Simulation summary

Within transition-state theory on ωB97M-V//r²SCAN+rVV10, the reaction F* + Hf(NEtMe)4 → NEtMe* + HfF(NEtMe)3 (Hf(NEtMe)4 = tetrakis(ethylmethylamido)hafnium) on fluorine-functionalized amorphous HfO2 at a coverage of 6.7 F/nm² (1.19 nm² slab cell, gas phase at 10 Pa) (remark: r2SCAN+rVV10 missed its lab check on sticking probabilities; a higher saddle may lie on the way; crowded by its periodic images; one patch of a glass that a learned potential made; the product can fall back, so it assumes a further step that takes 1 s; the slab has a lower form) is found to have a log10 of net reaction events per site per second at 150 °C, disregarding competing reactions of -4.3, a log10 of net reaction events per site per second at 250 °C, disregarding competing reactions of -2.1, a log10 of net reaction events per site per second at 350 °C, disregarding competing reactions of 1.8 and a log10 of net reaction events per site per second at 450 °C, disregarding competing reactions of 3.9.